The (100) face of tetragonal Sr3AlO4F (I4/mcm, no. 140) (outermost layer Sr, subsurface 2 O) was studied in r2SCAN meta-GGA (remark: The ionisation energy lies outside the usual range, so it may be wrong; The electron affinity lies outside the usual range, so it may be wrong), where its outward shift δz of outer Sr atoms with respect to mid-slab equals -0.26 Å.

The (001) surface of Ge4Se3S (P-1) (ending in Ge over Ge and 2 Se) was studied in r2SCAN+rVV10, where its outward shift δz of outer Ge atoms with respect to mid-slab equals -0.04 Å.

Within r2SCAN meta-GGA, the (010) face of orthorhombic Cs-Na-Pb compound Cs3NaPb4 (Cmcm, no. 63) (outermost layer Cs, subsurface 2 Pb) is found to have an outward shift δz of outer Cs atoms with respect to mid-slab of -1.34 Å.

Within r2SCAN meta-GGA, the (101) face of orthorhombic Nd-Ni-Al compound Nd2Ni2Al (Immm, no. 71) (outermost layer a half-occupied layer of Ni, subsurface Nd) is found to have an outward shift δz of outer Ni atoms with respect to mid-slab of -0.38 Å.

The (013) face of orthorhombic La3CuO2S3 (Pnma, no. 62) (outermost layer O, subsurface CuO) was studied in r2SCAN meta-GGA, where its outward shift δz of outer O atoms with respect to mid-slab equals -0.09 Å.

Within r2SCAN meta-GGA, the (01-12) face of rhombohedral Ca-Ag-Al compound Ca3Ag2Al7 (R-3m, no. 166) (outermost layer AgAl2, subsurface Ca) is found to have an outward shift δz of outer Ag atoms with respect to mid-slab of -0.15 Å and an outward shift δz of outer Al atoms with respect to mid-slab of -0.08 Å.

Within r2SCAN+rVV10, the (001) face of tetragonal LaSbOSe2 (P4/nmm, no. 129) (outermost layer Se, subsurface Sb) is found to have an outward shift δz of outer Se atoms with respect to mid-slab of 0.01 Å.

Within r2SCAN meta-GGA, the (101) surface of Ca2Ge (Pnma) (ending in CaGe over Ca) is found to have an outward shift δz of outer Ca atoms with respect to mid-slab of 0.14 Å and an outward shift δz of outer Ge atoms with respect to mid-slab of -0.25 Å.

Within r2SCAN meta-GGA, the (11-20) surface of Rb2PbCr2O8 (R-3m) (ending in 2 O over Rb2PbCr2O4) is found to have an outward shift δz of outer O atoms with respect to mid-slab of 0.06 Å.

The (100) face of tetragonal Ba-Sr-Ca compound Ba4SrCa4 (I4/mmm, no. 139) (outermost layer Ba, subsurface 2 Ca) was studied in r2SCAN meta-GGA, where its outward shift δz of outer Ba atoms with respect to mid-slab equals 0.24 Å.

Within r2SCAN meta-GGA, the (011) face of orthorhombic scandium zirconium nitride Sc4ZrN5 (Immm, no. 71) (outermost layer a half-occupied layer of N, subsurface Sc, N, Sc, N and Zr) is found to have an outward shift δz of outer N atoms with respect to mid-slab of -0.14 Å.

Within r2SCAN meta-GGA, the (010) face of monoclinic zirconium selenite (Zr(SeO3)2) (P2_1/c, no. 14) (outermost layer O, subsurface O) is found to have an outward shift δz of outer O atoms with respect to mid-slab of -1.16 Å.